{"compound": "NbVSb4", "space_group": "No. 8", "method": "DFT-HSE06", "DOS near E_F (about ±0.2 eV) [states/eV per atom]": 0.116}
{"compound": "Ga4Al3As7", "space_group": "R3", "system": "neutral Ga vacancy (site 1 of 2), 56-atom cell, from the pure elements", "method": "DFT (LDA)", "remark": "doubtful: it includes the strain energy of another functional's geometry", "E_f [eV]": 3.7}
{"compound": "Cd3Zn3Te2S2Se2", "space_group": "No. 8", "method": "r2SCAN+rVV10", "formation energy [eV/atom]": -0.7}
{"compound": "Ga6N2P3As", "space_group": "No. 156", "system": "Vac_Ga^{0} (next to 3 N and 1 P), periodic cell with 48 atoms", "method": "DFT-r2SCAN", "remark": "doubtful: the moment doesn't fit the electron count, so bands are partly filled on this k-mesh", "total spin magnetic moment of the cell [μB]": 1.446, "maximum atom-resolved spin moment [μB]": 0.544}